Computed values

Compound & Symmetry & Theory & Unit-cell parameter a [angstrom] & measured \\
\hline
cubic intermetallic Nb$_{3}$Ir & Pm$\bar{3}$n & r2SCAN & 5.149 & a = 5.135 Å (A15) \\